According to r2SCAN, Ca$_2$Au$_3$ (Cmcm, #63) has a width of the hyperbolic region of 0.13 eV and a mean imaginary dielectric constant ε₂ due to interband transitions at wavelengths of 800 to 2500 nm of 20.